DFT results

Formula, Space group, Case, Functional, Volume [A^3/atom]
orthorhombic Cu2ZnSiTe2Se2, #42, at 8 GPa, DFT (PBEsol), 21.2
rhombohedral GeCl3, #148, at 4 GPa, rev-vdW-DF2, 23.9
rhombohedral AgCSe3, #167, -, DFT (PBEsol), 21.3
Hf3Zr3CoBi2, P-62m, -0.5% biaxial strain in the (0001) plane, DFT (PBEsol), 20.9